Zr_Si near the interface of amorphous SiO2 capped with orthorhombic Hf0.5Zr0.5O2(100), layer: amorphous SiO2, distance from interface 1: 1.5 Å, bonded atoms: 4 O / HSE06 hybrid DFT (remark: one site in one model; this method missed its lab check) / isotropic Zr-91 hyperfine coupling of the atom with the most spin (charge state -1): 99.2 MHz